Simulation summary

Task: estimate the GGA-PBEsol result for a (001)-cut slab of InCaF₆ (roughly 13 angstroms thick).
Answer: electronic density of states near the Fermi level (within about 0.2 eV) 1.981 states/eV per atom

Q: What does TM give for the (110) surface of SrPtAs (space group I41md) (13.6 Å film) (remark: doubtful: it includes the strain energy of another functional's geometry)?
A: The E_surf is 0.96 J/m².

Q: What does r²SCAN+rVV10 give for Pt_Si⁰ (site 4 of 8) in NiPtTi₆Si₈ (space group Pm) (supercell size: 32 atoms, reference: pure elements)?
A: The energy of formation is -0.68 eV.

Q: What does r2SCAN meta-GGA give for a (110)-oriented surface of ZrScP₂ (space group P4/mmm) (5.2 Å thick film)?
A: The E_surf is 0.86 J/m².

Task: estimate the GGA-PBEsol result for Mn_Ti (5-fold site) in Ti₂Ge (space group P4/nmm) (1 of 16 replaced).
Answer: lattice constant a 3.643 Å, lattice parameter c 7.095 Å, mean dopant–neighbour distance over the 5 closest atoms 2.606 Å and relative change in volume per atom -0.756 %

Q: What does TASK give for a (112̄0)-cut slab of HfMgAs₂ (thickness ≈ 8 Å, indices referred to the ordered cell, Sb substituted for the outermost As)?
A: The electronic density of states near the Fermi level (within about 0.2 eV) is 0.144 states/eV per atom.

Task: estimate the r2SCAN meta-GGA result for a (101̄0)-oriented surface of In₂Rh₃Mg (space group P3̄m1) (3.9 Å thick film).
Answer: electronic density of states near the Fermi level (within about 0.2 eV) 0.841 states/eV per atom

Q: What does MS1 give for As_Se (site 1 of 2) in In₄S₃Se₂Te (space group Cm) (1 of 6 replaced)?
A: The electronic density of states near the Fermi level (within about 0.4 eV) is 0.253 states/eV per atom.

Q: What does r2SCAN meta-GGA give for Zn_Al in AlGa₃Ca (space group I4mm) (1 of 9 replaced)?
A: The substitution energy E_sub is -0.24 eV.

Q: What does r2SCAN meta-GGA give for ferroelectric orthorhombic zirconia?
A: The calculated maximum bandgap in the neighbourhood of the Fermi energy is 4.375 eV and the calculated HOMO-LUMO gap is 4.375 eV.
When ZrO2 (phase not stated) is measured, the band gap is 5.8 eV.

Q: What does GGA-PBEsol give for W2Pt4Ni3 (space group C2/m) (remark: without LO-TO splitting)?
A: The highest phonon wavenumber at q = 0 (without LO–TO splitting) is 236 cm⁻¹.

Q: What does r2SCAN meta-GGA give for the (100) surface of Ru2AlP (space group Cmcm) (4.6 Å film)?
A: The mean nearest-neighbour distance is 2.321 Å, the extent of the slab's atomic coordinates along the surface normal is 3.509 Å and the minimum nearest-neighbour distance is 2.222 Å.